Computed values

At the r2SCAN level, Mg2Pd8Te (Immm) shows a ρ × λ (worst axis) of 21.5 ×10⁻¹⁶ Ω m².

According to r2SCAN, La2AgAl4Ge3 (P-4m2) has a ρ × λ (worst axis) of 22.2 ×10⁻¹⁶ Ω m².

According to r²SCAN+rVV10, As2Te (P-3m1) has a ρ × λ (worst axis) of 235 ×10⁻¹⁶ Ω m².

According to r2SCAN, La6BiO12 (R-3) has a ρ × λ (worst axis) of 235 ×10⁻¹⁶ Ω m² and a current spin polarisation P of -100 %.

According to r2SCAN, Ag3Zn3Ga2 (C2/m) has a ρ × λ (worst axis) of 16.4 ×10⁻¹⁶ Ω m².

According to r2SCAN, BaCu3 (R-3m) has a ρ × λ (worst axis) of 40.5 ×10⁻¹⁶ Ω m².

At the r2SCAN level, ScInSn2 (P4/mmm) shows a ρ × λ (worst axis) of 12.5 ×10⁻¹⁶ Ω m².

At the r2SCAN level, V2MoCr (P4/mmm) shows a ρ × λ (worst axis) of 16.4 ×10⁻¹⁶ Ω m².

According to r2SCAN, Ag3F4 (I4/mmm) has a ρ × λ (worst axis) of 24.9 ×10⁻¹⁶ Ω m² and a current spin polarisation P of -95 %.

According to r2SCAN, GdOs2CP (Cmcm) has a ρ × λ (worst axis) of 44.1 ×10⁻¹⁶ Ω m².

According to r2SCAN, CoRh2Pt6 (C2/m) has a ρ × λ (worst axis) of 15.9 ×10⁻¹⁶ Ω m².

At the r2SCAN level, CaMn3Al9 (C2/m) shows a ρ × λ (worst axis) of 29.4 ×10⁻¹⁶ Ω m².

According to r2SCAN, Mg8Rh2Zn (C2/m) has a ρ × λ (worst axis) of 23.7 ×10⁻¹⁶ Ω m².

According to r2SCAN, Ca3MgPt3 (Cmcm) has a ρ × λ (worst axis) of 24.8 ×10⁻¹⁶ Ω m².

At the r2SCAN level, Cr3PdN (P-4m2) shows a ρ × λ (worst axis) of 36.1 ×10⁻¹⁶ Ω m².

According to r2SCAN, AgNiS4 (P2/c) has a ρ × λ (worst axis) of 37.5 ×10⁻¹⁶ Ω m².